DFT results

Compound & Symmetry & Case & Theory & Remark & Result \\
\hline
Ca2 Cl2 Te1 & P$\bar{3}$m1 & - & r²SCAN & - & density 3.277 g/cm³; mean distance to the nearest neighbour 2.896 Å; lattice constant a 4.512 Å; lattice constant c 8.010 Å; mean distance from the Ca site to its 7 nearest neighbours 3.038 Å \\
Cu2Ga2SeS3 & C2 & - & GGA-PBEsol & - & longitudinal speed of sound in a polycrystal 5.204 km/s; transverse speed of sound in a polycrystal 2.726 km/s; elastic Debye temperature 339.9 K \\
ordered Ba$_{0.8}$Ca$_{0.2}$S & R$\bar{3}$m & - & GGA-PBEsol & without LO-TO splitting & top optical phonon 271 cm⁻¹ \\
Al2 Ga1 N3 & I$\bar{4}$m2 & under uniaxial strain of -4.5% in the [001] direction, other dimensions fixed & PET-OMat-S+D3(BJ) (machine-learned potential) & - & energy relative to the unstrained cell 19.61 meV/atom; uniaxial stress, positive in tension -12.90 GPa \\
Ba1 Mg1 Te2 & R$\bar{3}$m & - & WC & - & hole mass (harmonic mean over directions) 0.286 m_e \\
Ag4 Ni1 Zn3 & P4/mmm & - & r2SCAN+rVV10 & - & volume 15 Å³ per atom \\
Bi1 Ni6 Sb1 & Cmmm & - & GGA-PBEsol & - & longitudinal speed of sound in a polycrystal 4.681 km/s; transverse speed of sound in a polycrystal 2.092 km/s; elastic Debye temperature 299.7 K \\
BaSe$_3$ (barium triselenide) & Cmcm & - & HLE16 & - & mean electron mass 0.62 electron masses \\
B2 La2 Ni1 Pd1 Rh4 & I4/mmm & - & vdW-DF3-opt2 & - & density of states within about 0.4 eV of the Fermi level 0.245 states/eV per atom \\
TlSbF$_6$ (thallium hexafluoroantimonate) & R$\bar{3}$m & under +3% shear between [1$\bar{1}$00] and [11$\bar{2}$0] & GLLB-SC & - & theoretical smallest direct gap 6.816 eV \\
ordered ZnSe$_{0.75}$Te$_{0.25}$ & Pmm2 & under +1.8% shear between [100] and [001] & r2SCAN+rVV10 & - & lowest optical phonon at the zone centre (negative if imaginary) 52.77 cm⁻¹ \\
Ca1 Cu2 Te2 & P$\bar{3}$m1 & - & GGA-PBEsol & - & volume 23 Å³ per atom \\